Computed values

Cs<sub>2</sub>GeCl<sub>6</sub> [Fm-3m], Sb-on-Ge substitution; r2SCAN+rVV10 with HSE06 band edges; (+/0) level relative to the valence band maximum 1.81 eV; (+/0) level's depth below the conduction band minimum 1.65 eV; (0/-) level relative to the valence band maximum 2.61 eV; (0/-) level's depth below the conduction band minimum 0.85 eV
monoclinic HfO<sub>2</sub>, N-on-O substitution; PBE0; (4+/2+) level relative to the valence band maximum 1.64 eV; (2+/-) level relative to the valence band maximum 2.10 eV
ZnBeTe2 [Pmn21], Zn on Te's site, site 2a at 0 0.1 0.38; HSE06 hybrid DFT; (2+/+) level relative to the valence band maximum 0.51 eV; (2+/+) level's depth below the conduction band minimum 2.06 eV; (+/0) level relative to the valence band maximum 0.89 eV; (+/0) level's depth below the conduction band minimum 1.68 eV; (0/-) level relative to the valence band maximum 1.29 eV; (0/-) level's depth below the conduction band minimum 1.28 eV
Rb2NaAl6F21 [C2], Mg on Al's site, site 4c at 0.19 0.72 0.31; r2SCAN with HSE06 band edges (remark: further charges may be stable; By its imaginary polar vibration the perfect crystal would distort at 0 K, and these numbers are for the undistorted form); (0/-) level relative to the valence band maximum 3.54 eV; (0/-) level's depth below the conduction band minimum 6.03 eV
InPS<sub>4</sub> [I-4], S interstitial; HSE06 hybrid DFT (remark: further charges may be stable); (2+/0) level relative to the valence band maximum 0.72 eV; (2+/0) level's depth below the conduction band minimum 2.77 eV; (0/2-) level relative to the valence band maximum 2.97 eV; (0/2-) level's depth below the conduction band minimum 0.53 eV
MgGa2Se2S2 [R-3m], Al on Mg's site; HSE06 hybrid DFT; (+/0) level relative to the valence band maximum 2.35 eV; (+/0) level's depth below the conduction band minimum 0.03 eV
ordered W<sub>0.5</sub>Mo<sub>0.5</sub>Se<sub>2</sub> [P-6m2], Se antisite on the Mo site; r2SCAN+rVV10 with HSE06 band edges (remark: further charges may be stable); (0/-) level relative to the valence band maximum 0.63 eV; (0/-) level's depth below the conduction band minimum 0.79 eV; (-/2-) level relative to the valence band maximum 1.29 eV; (-/2-) level's depth below the conduction band minimum 0.13 eV
beta-Ga<sub>2</sub>O<sub>3</sub> [C2/m], Li–Ca defect pair (Li<sub>Ga</sub>–Ca<sub>Ga</sub>); r2SCAN meta-GGA; (0/-) level relative to the valence band maximum 0.74 eV; (-/2-) level relative to the valence band maximum 1.15 eV; (2-/3-) level relative to the valence band maximum 1.78 eV
Zn4P6N12S [I-43m], S vacancy; DD-RSH-CAM (remark: further charges may be stable); (2+/0) level relative to the valence band maximum 3.41 eV; (2+/0) level's depth below the conduction band minimum 3.44 eV; (0/2-) level relative to the valence band maximum 5.19 eV; (0/2-) level's depth below the conduction band minimum 1.65 eV
ordered Ga<sub>0.2</sub>Al<sub>0.8</sub>Sb [Imm2], Sb interstitial; HSE06 hybrid DFT; (+/0) level relative to the valence band maximum 0.79 eV; (+/0) level's depth below the conduction band minimum 0.81 eV; (0/-) level relative to the valence band maximum 0.83 eV; (0/-) level's depth below the conduction band minimum 0.77 eV
V<sub>4</sub>Bi<sub>6</sub>CaO<sub>20</sub> [P-1], vanadium antisite on the Bi site, 2i site at (0.2, 0.71, 0.67); HSE06 hybrid DFT; (2+/+) level relative to the valence band maximum 1.56 eV; (2+/+) level's depth below the conduction band minimum 2.42 eV; (+/0) level relative to the valence band maximum 2.30 eV; (+/0) level's depth below the conduction band minimum 1.68 eV; (0/2-) level relative to the valence band maximum 3.21 eV; (0/2-) level's depth below the conduction band minimum 0.78 eV
B<sub>2</sub>CS [I-42d], S antisite on the B site; r2SCAN with HSE06 band edges; (2+/+) level relative to the valence band maximum 0.06 eV; (2+/+) level's depth below the conduction band minimum 2.16 eV; (+/0) level relative to the valence band maximum 0.96 eV; (+/0) level's depth below the conduction band minimum 1.26 eV; (0/-) level relative to the valence band maximum 1.84 eV; (0/-) level's depth below the conduction band minimum 0.38 eV